With LAK on r²SCAN geometries, we obtain for an O atom (bonded to 2 Ga and 1 Zn; 2.88 Å from the defect) at interstitial H (charge -1; as H on metal; nearest metals Ga at 1.6 Å, Ga at 2.5 Å, Zn at 2.7 Å, Ga at 2.8 Å and Zn at 3.0 Å) in amorphous Ga-Zn-O with Ga:Zn = 1:1 (remark: such values missed their lab check; a learned potential made the glass; usually not the lowest form at this charge; includes a lasting rearrangement of the glass) a nuclear quadrupole coupling constant C_Q of ¹⁷O of 3.83 MHz.
With r2SCAN, we obtain for an O atom (neighbours Ga at 1.84 Å (which has 4 O), Ga at 1.94 Å (3 O), Ga at 1.98 Å (3 O); 2.49 Å from the defect) at an O vacancy with one H 2.0 Å away (charge -1; as H on metal; the missing O was bonded to 3 Ga; the metals nearest to the vacant site are Ga at 1.2 Å, Ga at 1.5 Å, Ga at 2.9 Å, Ga at 3.3 Å and Ga at 3.5 Å) in amorphous Ga-Zn oxide (Ga:Zn = 5:1) (remark: such values missed their lab check; a learned potential made the glass; metals trap two of the electrons; includes a lasting rearrangement of the glass) a nuclear quadrupole coupling constant C_Q of ¹⁷O of 5.89 MHz and a η (EFG) of 0.47.
Calculations on an O atom (bonded to 2 Ga and 1 Zn at 1.85 to 1.91 Å) in amorphous Ga-Zn-O with Ga:Zn = 2:1 (defect-free, melt-quenched sample 6) with HSE06 on r²SCAN geometries (remark: such values missed their lab check; a learned potential made the glass) yield a nuclear quadrupole coupling constant C_Q of ¹⁷O of 5.60 MHz.
Calculations on an O atom (bonded to 2 In and 2 Zn; 3.13 Å from the defect) at an O vacancy (charge 0; the missing O was bonded to 1 Ga and 3 Zn; nearest metals Ga at 1.6 Å, Zn at 1.7 Å, Zn at 1.9 Å, Zn at 2.4 Å and Zn at 3.4 Å) in amorphous In-Ga-Zn-O (In:Ga:Zn = 2:1:3) with r2SCAN (remark: such values missed their lab check; a learned potential made the glass) yield a nuclear quadrupole coupling constant C_Q of ¹⁷O of -2.41 MHz and a η (EFG) of 0.59.
Calculations on an O atom (bonded to 4 In; 3.93 Å from the defect) at interstitial H (charge -1; as H on metal; nearest metals In at 1.8 Å, In at 2.1 Å, In at 2.4 Å, Zn at 3.0 Å and Zn at 3.1 Å) in amorphous In-Zn-O with In:Zn = 2:1 with r2SCAN (remark: such values missed their lab check; a learned potential made the glass; usually not the lowest form at this charge) yield a nuclear quadrupole coupling constant C_Q of ¹⁷O of -2.50 MHz and a η (EFG) of 0.48.
Calculations on an O atom (bonded to 1 In, 1 Ga and 1 Zn; to 2 In, 1 Ga and 1 Zn without the defect; 3.42 Å from the defect) at an O vacancy with one H 2.1 Å away (charge -1; as H on metal; the missing O was bonded to 3 In; the metals nearest to the vacant site are In at 1.8 Å, In at 2.1 Å, In at 2.5 Å, In at 3.7 Å and In at 3.7 Å) in amorphous In-Ga-Zn-O (In:Ga:Zn = 3:1:2) with HSE06 on r²SCAN geometries (remark: such values missed their lab check; a learned potential made the glass; the structure isn't a minimum in HSE06; it may ionize in a larger cell; metals trap two of the electrons, and in HSE06 such forms are almost never as stable as charge +1; the sign means little, as η is near 1) yield a nuclear quadrupole coupling constant C_Q of ¹⁷O of -4.46 MHz.
With r2SCAN, we obtain for an O atom (of a hydroxyl; neighbours Zn at 2.05 Å (which has 4 O), In at 2.16 Å (4 O); H at 0.968 Å; 0.97 Å from the defect) at interstitial H (charge -1; as a hydroxyl; nearest metals Zn at 2.4 Å, Zn at 2.5 Å, In at 2.6 Å, Ga at 2.9 Å and Ga at 3.3 Å) in amorphous In-Ga-Zn-O (In:Ga:Zn = 2:3:1) (remark: such values missed their lab check; a learned potential made the glass; metals trap two of the electrons, and in HSE06 such forms are almost never as stable as charge +1; includes a lasting rearrangement of the glass) a nuclear quadrupole coupling constant C_Q of ¹⁷O of -6.10 MHz and a η (EFG) of 0.38.
Calculations on an O atom (bonded to 3 Ga at 1.81 to 1.97 Å) (the lower in coupling of 2 such) in amorphous In-Ga-O with In:Ga = 1:2 (defect-free, melt-quenched sample 4) with HSE06 on r²SCAN geometries (remark: such values missed their lab check; a learned potential made the glass) yield a nuclear quadrupole coupling constant C_Q of ¹⁷O of 5.50 MHz.
With r2SCAN, we obtain for an O atom (bonded to 3 Ga; 2.91 Å from the defect) at an O vacancy holding one H (charge -1; as H on metal; the missing O was bonded to 1 In and 2 Ga; nearest metals In at 1.8 Å, Ga at 2.0 Å, Ga at 2.2 Å, Ga at 3.3 Å and Ga at 3.5 Å) in amorphous In-Ga-O with In:Ga = 1:5 (remark: such values missed their lab check; a learned potential made the glass; metals trap two of the electrons, and in HSE06 such forms are almost never as stable as charge +1) a nuclear quadrupole coupling constant C_Q of ¹⁷O of 5.34 MHz and a η (EFG) of 0.36.
With LAK on r²SCAN geometries, we obtain for an O atom (bonded to 1 In and 2 Ga; 3.01 Å from the defect) at an O vacancy (charge 0; the missing O was bonded to 2 Ga and 1 Zn; nearest metals Ga at 1.5 Å, Ga at 1.7 Å, Zn at 2.1 Å, Ga at 3.2 Å and In at 3.5 Å) in amorphous In-Ga-Zn-O (In:Ga:Zn = 10:1:1) (remark: such values missed their lab check; a learned potential made the glass; it may ionize in a larger cell) a nuclear quadrupole coupling constant C_Q of ¹⁷O of 6.43 MHz.
Calculations on an O atom (bonded to 1 In and 4 Zn; to 1 In and 3 Zn without the defect; 2.85 Å from the defect) at an O vacancy (charge +2; the missing O was bonded to 1 In and 3 Zn; nearest metals Zn at 1.9 Å, Zn at 2.3 Å, In at 2.3 Å, Zn at 2.6 Å and Zn at 2.9 Å) in amorphous In-Zn oxide (In:Zn = 1:2) with LAK on r²SCAN geometries (remark: such values missed their lab check; a learned potential made the glass; the sign means little, as η is near 1) yield a nuclear quadrupole coupling constant C_Q of ¹⁷O of -2.24 MHz.
With HSE06 on r²SCAN geometries, we obtain for an O atom (bonded to 3 In and 1 Ga; to 2 In and 1 Ga without the defect; 3.59 Å from the defect) at an O vacancy (charge 0; the missing O was bonded to 2 In, 1 Ga and 1 Zn; nearest metals Zn at 1.7 Å, In at 2.1 Å, In at 2.1 Å, Ga at 2.5 Å and In at 3.3 Å) in amorphous In-Ga-Zn oxide (In:Ga:Zn = 1:2:1) (remark: such values missed their lab check; a learned potential made the glass) a nuclear quadrupole coupling constant C_Q of ¹⁷O of -2.90 MHz.
With LAK on r²SCAN geometries, we obtain for an O atom (bonded to 3 In and 1 Ga; 3.77 Å from the defect) at an O vacancy holding one H (charge +1; as H on metal; the missing O was bonded to 2 In and 1 Ga; nearest metals In at 1.9 Å, Ga at 2.0 Å, In at 2.5 Å, In at 3.4 Å and In at 3.4 Å) in amorphous In-Ga-O with In:Ga = 2:1 (remark: such values missed their lab check; a learned potential made the glass) a nuclear quadrupole coupling constant C_Q of ¹⁷O of -1.98 MHz.
Calculations on an O atom (bonded to 3 In; 2.82 Å from the defect) at an O vacancy holding one H (charge -1; as H on metal; the missing O was bonded to 2 In and 2 Zn; nearest metals Zn at 1.8 Å, In at 1.9 Å, In at 1.9 Å, Zn at 2.5 Å and Zn at 3.1 Å) in amorphous In-Ga-Zn-O (In:Ga:Zn = 5:1:6) with HSE06 on r²SCAN geometries (remark: such values missed their lab check; a learned potential made the glass; the structure isn't a minimum in HSE06; metals trap two of the electrons, and in HSE06 such forms are almost never as stable as charge +1; the sign means little, as η is near 1) yield a nuclear quadrupole coupling constant C_Q of ¹⁷O of 3.47 MHz.
With LAK on r²SCAN geometries, we obtain for an O atom (bonded to 3 In; to 3 In and 1 Ga without the defect; 3.65 Å from the defect) at an O vacancy holding one H (charge -1; as H on metal; the missing O was bonded to 3 In and 1 Ga; nearest metals Ga at 1.7 Å, In at 2.0 Å, In at 2.4 Å, In at 2.7 Å and In at 2.9 Å) in amorphous In-Ga-O with In:Ga = 1:1 (remark: such values missed their lab check; a learned potential made the glass; the structure isn't a minimum in HSE06; it may ionize in a larger cell; metals trap two of the electrons, and in HSE06 such forms are almost never as stable as charge +1) a nuclear quadrupole coupling constant C_Q of ¹⁷O of 2.92 MHz.
Calculations on an O atom (bonded to 1 In, 1 Ga and 2 Zn; 2.81 Å from the defect) at an O vacancy (charge 0; the missing O was bonded to 1 Ga and 2 Zn; nearest metals Ga at 1.5 Å, Zn at 1.7 Å, Zn at 2.2 Å, Zn at 3.1 Å and Zn at 3.2 Å) in amorphous In-Ga-Zn-O (In:Ga:Zn = 1:1:4) with HSE06 on r²SCAN geometries (remark: such values missed their lab check; a learned potential made the glass; the sign means little, as η is near 1) yield a nuclear quadrupole coupling constant C_Q of ¹⁷O of -2.88 MHz.